Task: estimate the HSE06 result for a F–Zn defect pair (F_O–Zn_Ga) in β-gallium(III) oxide (C2/m, No. 12) (charge +1, spin 1/2, on the Ga site with 4 O at a mean 1.84 Å and the O site with 3 Ga at a mean 1.91 Å, about C1 symmetry, nucleus: Ga with 4 O at 1.82 to 1.88 Å, 3.21 Å from the atom with the most spin).
Answer: CQ(⁶⁹Ga) 20.7 MHz, EFG asymmetry parameter η 0.84, Voronoi atomic spin population ρ -0.003 electrons, local s-channel spin population (PAW-sphere projection) -0.002 electrons, p-orbital spin population in the atom's PAW sphere -0.003 electrons and atomic d spin population ρd (PAW sphere) 0.001 electrons

Task: estimate the HSE06 result for a Zn–Zn defect pair (Zn_Ga–Zn_Ga) in alpha-gallium nitride (charge -1, spin 1/2, about Cs symmetry, nucleus: Ga with 4 N at 1.93 to 1.95 Å, 1.93 Å from the atom with the most spin).
Answer: CQ(⁶⁹Ga) -3.12 MHz, EFG asymmetry parameter η 0.69, Voronoi atomic spin population ρ -0.004 electrons, local s-channel spin population (PAW-sphere projection) -0.005 electrons, p-orbital spin population in the atom's PAW sphere -0.010 electrons and atomic d spin population ρd (PAW sphere) 0.008 electrons